Simulation summary

According to AM05, A15 Mo3Pt [Pm-3n] has a D(E) averaged from about 0.2 eV below to about 0.2 eV above EF of 1.058 states/eV per atom.
At the DFT (PBEsol) level, Al3 Y2 [Cmcm] shows a D(E) averaged from about 0.2 eV below to about 0.2 eV above EF of 0.752 states/eV per atom, an arithmetic mean of the Voigt and Reuss shear moduli of 52.31 GPa, a Hill Young's modulus EH of 126.4 GPa, a νH of 0.209, an isotropic aggregate VP of 5.986 km/s and a polycrystalline shear wave velocity of 3.632 km/s.
At the hybrid DFT (HSE06) level, Bi1 Ca2 Sb1 Se1 Sr2 [I4mm] (at the lattice parameters of Ba2Ca2SbBiSe) shows a calculated lowest direct band-gap energy E_dir of 1.145 eV.
According to hybrid DFT (HSE06), Al2 As1 Ga4 Sb5 [C2] ((001) in-plane biaxial strain of -0.5%) has a calculated lowest direct band-gap energy E_dir of 1.169 eV, a hole eff. mass (directional harmonic avg.) of 0.136 m₀, an elastic strain energy of 0.554 meV per atom and a half-trace of the in-plane stress tensor (compression negative) of -0.571 GPa.
According to DFT (r2SCAN), C7H6N2S8 [C2] (remark: doubtful: it includes the strain energy of another functional's geometry) has an E_f of 0.2 eV/atom.
According to MACE-MPA-0 (machine-learned potential), Mg1 Pt1 Si1 [Pnma] has a lowest zone-centre optic mode frequency (negative when imaginary) of 25.90 cm^-1.
According to SevenNet-l3i5 (machine-learned potential), Pb6 S5 Se1 [C2/m] has a volume per atom of 28 Å³/atom.
According to rVV10, Ag2 Co2 In3 Sb3 [P3m1] (-3.6% [1-100] uniaxial strain, lateral dimensions fixed) has a D(E) averaged from about 0.2 eV below to about 0.2 eV above EF of 0.526 states/eV per atom.
At the DFT (PBEsol) level, N4 Ru1 Ti2 W1 [P-6m2] (remark: without LO-TO splitting) shows a highest optical phonon frequency at Γ of 652 cm^-1.
According to SevenNet-0 (machine-learned potential), LiTiPb2O6 [R3] (+1.5% uniaxial strain along [1-100]) has a volume per atom of 13 Å³/atom.
At the HISS level, Bi1 Ir1 Ti6 [Pm-3] (P = 1.5 GPa) shows a D(E) averaged from about 0.2 eV below to about 0.2 eV above EF of 0.270 states/eV per atom.
According to DFT-LDA, Bi2 In1 [P6/mmm] (+1.6% [1-100] uniaxial strain, lateral dimensions fixed) (remark: doubtful) has an average Fermi velocity of 10.16 10⁵ m/s.
According to DFT (r2SCAN), Cl6 Rb1 Ta1 [R-3m] has a hole eff. mass (directional harmonic avg.) of 1.740 m₀.
According to hybrid DFT (HSE06), Ge2 Si4 Ta3 [C2] has a D(E) averaged from about 0.2 eV below to about 0.2 eV above EF of 0.275 states/eV per atom.
At the PBEsol+DMFT level, Ni1 Ta7 [Im-3m] shows a max. long-lived d moment (PM state) of 0.106 μ_B, a max. instantaneous d moment of 1.093 μ_B and a mass enhancement factor of 1.061.
According to DFT (r2SCAN), C6H11NO2 [Pna2_1] (P = 4 GPa) has a calculated lowest direct band-gap energy E_dir of 5.144 eV.